Computed values

At the MACE-MPA-0 (machine-learned potential) level, BaTiSe3 [Amm2] shows a mean atomic volume of 27 Å3/atom.
At the GGA-PBEsol level, a sheet of As2S3 (uniaxially strained in-plane by +1%, normal to a shortest lattice vector) shows a valence band maximum below the vacuum level of 5.8 eV.
At the PET-OMAD-S (machine-learned potential) level, GaAl2As2Bi [P3m1] (lattice parameters set to GaAl2As2Sb values) shows a single-crystal elastic constant C44 of 24.36 GPa, a ν_VRH of 0.316, an isotropic aggregate V_P of 4.232 km/s, a S-wave velocity of the polycrystalline material of 2.195 km/s and a θ_D from elastic constants of 250.5 K.
According to GGA-PBEsol, LaScS3 [Pnma] ((010) in-plane biaxial strain of -2.25%) has a theoretical E_g (direct) of 1.627 eV.
According to SCAN, NaNbN2 [R-3m] ((0001) in-plane biaxial strain of +1%) has a theoretical E_g (direct) of 1.385 eV.
At the HSE06@PBE level, Cs2O [P6_3/mmc] shows a theoretical band gap E_g of 2.1 eV. In the lab, Cs2O (R-3m) shows a band gap of 2.0 eV (approximate).
At the LDA level, AlBP2 [P-3m1] (under 8 GPa pressure) shows an electronic DOS in a window of about ±0.2 eV centered on the Fermi energy of 0.279 states/eV per atom.
According to GGA-PBEsol, NbCoSn [F-43m] (biaxially strained by +1.5% in the (001) plane, cell otherwise fixed) (remark: doubtful) has an orientationally averaged electronic relative permittivity ε_r,∞ of 24.53 and a direction-averaged n(0) of 4.953.